Q: What does DFT-r2SCAN give for IrCuF6(10-1) surface (P-1) (outermost layer a half layer of F, subsurface 2 F, CuIr, 2 F, 2 F, 2 F, CuIr, 2 F, 2 F, 2 F, CuIr, 2 F and 2 F)?
A: The tensile surface stress averaged over directions is 1.4 N/m.